Simulation summary

With r2SCAN-D4//PBE0-D3(BJ), we obtain for the gas-phase reaction AlMe2Br → AlMe2 + Br (remark: not checked against measurements) a BDE_298 of 437.2 kJ/mol.
With PBE0-D3(BJ), we obtain for the gas-phase reaction ZrMeCl3 → ZrMeCl2 + Cl (remark: not checked against measurements) a BDE_298 of 494.4 kJ/mol and a ΔS(298 K, 1 bar) for the reaction of 150 J/(mol K).